Computed values

We ran r²SCAN on Sr2BeSi2O7 in P-421m, #113 and found that its lattice thermal conductivity in r2SCAN at 300 K in the best direction is 5.03 W/(m K). We ran r2SCAN+rVV10 on Cu2BeSnTe4 in I-4, #82 and found that its density is 5.96 g/cm³, its energy above competing phases is 15 meV/atom and its cohesive energy is 3.43 eV/atom. When HfZr5N3 in Cmmm is calculated with r2SCAN+rVV10, the net moment is 0.00 μB per atom. We ran r2SCAN+rVV10, quasi-harmonic to first order on pilsenite (Bi4Te3) and found that its mean linear thermal expansion from 300 to 1000 K by r2SCAN is 13.7 10⁻⁶/K, its thermal pressure coefficient at 300 K by r2SCAN is 1.32 MPa/K, its mean Grüneisen parameter at 300 K by r2SCAN is 1.13 and its mean linear thermal expansion at 300 K by r2SCAN with dispersion forces is 13.6 10⁻⁶/K. We ran r²SCAN on the Th5Rh2(311) surface in C2/c, #15 and found that its surface energy is 1.28 J/m². We ran Boltzmann equation in r2SCAN+rVV10 on MnTi2S6 in P-3m1, #164 (remark: without scattering by spins) and found that its ratio of the best direction's lattice thermal conductivity to the worst's at 300 K by the Boltzmann equation in r2SCAN is 14.13, its lattice thermal conductivity in its worst direction at 300 K by the Boltzmann equation in r2SCAN is 1.47 W/(m K) and its mean lattice thermal conductivity in r2SCAN with dispersion forces at 300 K is 14.33 W/(m K). When AsS2 in P21, #4 is calculated with r2SCAN+rVV10, the volume is 22.7 Å³ per atom. When RbLuZnSe3 in Cmcm, #63 is calculated with DD-RSH-CAM with spin-orbit coupling, the calculated band gap is 3.64 eV.